Q: What does r²SCAN+rVV10 give for the band of the Zr-N stretch of N bonded to two C and Zr (mixed with the rock of CH3 bonded to N; one mode per cell) at the reacting site after the step Hf-O-H* + Zr(NMe2)4 → Hf-O-Zr(NMe2)3* + HNMe2 (earlier: HfCl4 binds at O-H and loses Cl as HCl, then H2O replaces the grafted group's Cl with OH, releasing HCl (three times)) on SiO2(101) (α-cristobalite, 4.9 single silanols/nm²) (A_cell = 1.6 nm²) (remark: the product may have lower forms)?
A: The average bond length for the stretching mode is 2.050 Å, the k_∥ (Cartesian, interatomic, along the bond) is 16.2 eV/Å² and the relative weight of the specified vibration in the band is 37 %.